DFT results

According to HSE06 ΔSCF on r2SCAN geometries, an O atom (neighbours Zn at 2.00 Å (which has 4 O), In at 2.10 Å (6 O), In at 2.22 Å (6 O), In at 2.22 Å (6 O)) in amorphous InGaZnO4 (cooled at 270 K/ps) (defect-free, quenched sample 6) (remark: not checked against measurements; a learned potential made the glass) has a ΔEB(O 1s) with respect to the pristine-film O average of -0.37 eV.